Calculated properties

We ran r²SCAN+rVV10 on C19H13NO [P-1] and found that its theoretical Eg is 2.44 eV.
When YRu2IrC [P4/mmm] is calculated with HSE06, the theoretical Eg is 0.00 eV.
When Ag6 Nb1 Ta1 Te8 [P-4m2] is calculated with r²SCAN+rVV10, the theoretical Eg is 1.22 eV.
We ran r²SCAN+U on Ba1 O12 Pu3 Rb4 [R-3] and found that its theoretical Eg is 1.11 eV.
When C7H6N2S3 [P21/c] is calculated with HSE06, the theoretical Eg is 2.24 eV.
We ran HSE06 on strontium copper tungstate (Sr2CuWO6) [C2/m] and found that its theoretical Eg is 3.85 eV.
When O8 Sb3 Ta1 [Pc] is calculated with HSE06, the theoretical Eg is 3.51 eV.
When yttrium diselenide (YSe2) [P4/nmm] is calculated with HSE06, the theoretical Eg is 0.00 eV.
We ran HSE06 on antifluorite dipotassium hexachlororhenate and found that its theoretical Eg is 2.72 eV.
When Cl6 Ge1 K1 Tm1 [P312] is calculated with r²SCAN+rVV10 (remark: 4f levels left out), the theoretical Eg is 4.37 eV.
When Ca6 Pt1 Te2 [P-62m] is calculated with r²SCAN+rVV10, the theoretical Eg is 0.00 eV.
We ran HSE06 on Rb3KNa2Br6 [C2/m] and found that its theoretical Eg is 5.39 eV.